First-principles data

[r²SCAN+rVV10, against HSE06's band edges] Ag2InGaTe2Se2 (C2), interstitial hydrogen atom (H(i)): ionisation energy of the defect's deepest level with respect to the closer band edge = 0.15 eV, donor CTL below the CB minimum = 0.15 eV, acceptor transition level relative to the valence band maximum = 1.00 eV, formation energy of H_i⁺ at the VBM = 0.82 eV
[r²SCAN+rVV10, against HSE06's band edges] wurtzite indium phosphide, interstitial magnesium atom (Mg(i)): ionisation energy of the defect's deepest level with respect to the closer band edge = 0.08 eV
[a hydrogen-like model (on r²SCAN's band mass)] rock-salt cadmium oxide, interstitial phosphorus atom (P(i)) (remark: a hydrogen-like estimate): ionisation energy of the defect's deepest level with respect to the closer band edge = 0.17 eV
[r²SCAN, against HSE06's band edges] lanthanum bismuth oxide La3BiO6 (R-3), oxygen self-interstitial (O(i)): ionisation energy of the defect's deepest level with respect to the closer band edge = 1.02 eV
[r²SCAN, against HSE06's band edges] Mg2GeO4 (Pnma), Li on Mg's site: ionisation energy of the defect's deepest level with respect to the closer band edge = 1.76 eV, dopant acceptor level above the VBM = 1.76 eV
[r²SCAN, against HSE06's band edges] Gd2S3-type yttrium oxide, sodium-for-yttrium substitution (NaY): ionisation energy of the defect's deepest level with respect to the closer band edge = 1.14 eV
[r²SCAN, against HSE06's band edges] tin vanadium oxide SnV4O12 (C2), silicon-for-vanadium substitution (Si(V)): ionisation energy of the defect's deepest level with respect to the closer band edge = 1.71 eV, acceptor transition level relative to the valence band maximum = 1.71 eV, classical capture barrier = 0.84 eV, acceptor-related emission peak energy = 1.82 eV
[r²SCAN, against HSE06's band edges] orthorhombic aluminum molybdate, niobium-for-molybdenum substitution (NbMo): ionisation energy of the defect's deepest level with respect to the closer band edge = 1.89 eV, acceptor transition level relative to the valence band maximum = 1.89 eV
[r²SCAN, against HSE06's band edges] In2Si2O7 (indium disilicate) (C2/m), interstitial copper atom (Cu(i)): ionisation energy of the defect's deepest level with respect to the closer band edge = 1.80 eV
[a hydrogen-like model (on r²SCAN+rVV10's band mass)] Sb2Te3 (antimony telluride) (C2/m), interstitial hydrogen atom (H(i)) (remark: a hydrogen-like estimate): ionisation energy of the defect's deepest level with respect to the closer band edge = 0.00 eV, donor CTL below the CB minimum = 0.00 eV
[r²SCAN, against HSE06's band edges] Al2CO (aluminum monoxycarbide) (R-3m), copper-for-aluminum substitution (CuAl): ionisation energy of the defect's deepest level with respect to the closer band edge = 0.79 eV
[r²SCAN+rVV10, against HSE06's band edges] α-tetraarsenic tetrasulfide, phosphorus-for-sulfur substitution (PS): ionisation energy of the defect's deepest level with respect to the closer band edge = 0.80 eV, donor CTL below the CB minimum = 1.70 eV, acceptor transition level relative to the valence band maximum = 0.80 eV, classical capture barrier = 0.47 eV, acceptor-related emission peak energy = 0.97 eV
[r²SCAN, against HSE06's band edges] delta-tungsten trioxide, interstitial sulfur atom (S(i)): ionisation energy of the defect's deepest level with respect to the closer band edge = 0.32 eV
[r²SCAN, against HSE06's band edges] cubic indium oxide, interstitial carbon atom (C(i)): ionisation energy of the defect's deepest level with respect to the closer band edge = 0.48 eV
[a hydrogen-like model (on r²SCAN+rVV10's band mass)] silver mercury indium telluride Ag3Hg2In3Te8 (P-4), interstitial hydrogen atom (H(i)) (remark: a hydrogen-like estimate): ionisation energy of the defect's deepest level with respect to the closer band edge = 0.01 eV, donor CTL below the CB minimum = 0.01 eV
[r²SCAN+rVV10, against HSE06's band edges] BN (boron nitride) (P63/mmc), carbon-for-nitrogen substitution (CN): ionisation energy of the defect's deepest level with respect to the closer band edge = 2.35 eV, acceptor transition level relative to the valence band maximum = 2.42 eV, classical capture barrier = 2.93 eV, acceptor-related emission peak energy = 2.01 eV
[r²SCAN, against HSE06's band edges] copper molybdenum oxide Cu2MoO4 (Fddd), nitrogen-for-oxygen substitution (NO): ionisation energy of the defect's deepest level with respect to the closer band edge = 0.93 eV, acceptor transition level relative to the valence band maximum = 0.93 eV, classical capture barrier = 1.92 eV, acceptor-related emission peak energy = 1.36 eV
[r²SCAN, against HSE06's band edges] Zn2TiO4 (zinc orthotitanate) (Imma), interstitial aluminum atom (Al(i)): ionisation energy of the defect's deepest level with respect to the closer band edge = 0.48 eV
[r²SCAN+rVV10, against HSE06's band edges] Ga4SbAs3 (P-43m), interstitial Al: ionisation energy of the defect's deepest level with respect to the closer band edge = 0.24 eV
[r²SCAN+rVV10, against HSE06's band edges] PrOBr (praseodymium oxybromide) (P4/nmm), interstitial hydrogen atom (H(i)) (remark: 4f levels left out): ionisation energy of the defect's deepest level with respect to the closer band edge = 1.86 eV, donor CTL below the CB minimum = 1.86 eV, acceptor transition level relative to the valence band maximum = 3.67 eV, formation energy of H_i⁺ at the VBM = -1.19 eV
[r²SCAN+rVV10, against HSE06's band edges] neodymium silver selenide Nd5AgSe8 (I-4), arsenic-for-selenium substitution (AsSe) (remark: 4f levels left out): ionisation energy of the defect's deepest level with respect to the closer band edge = 0.76 eV, donor CTL below the CB minimum = 1.37 eV, dopant acceptor level above the VBM = 0.76 eV
[r²SCAN, against HSE06's band edges] Ru2SeS3 (P21), Bi on Ru's site: ionisation energy of the defect's deepest level with respect to the closer band edge = 0.72 eV
[r²SCAN+rVV10, against HSE06's band edges] rhombohedral C60 polymer (carbon), substitutional nitrogen (NC): ionisation energy of the defect's deepest level with respect to the closer band edge = 0.33 eV, dopant donor ionization energy EC − ED = 0.98 eV
[r²SCAN, against HSE06's band edges] Ba5Ge2N6 (C2/c), molybdenum-for-germanium substitution (MoGe): ionisation energy of the defect's deepest level with respect to the closer band edge = 0.37 eV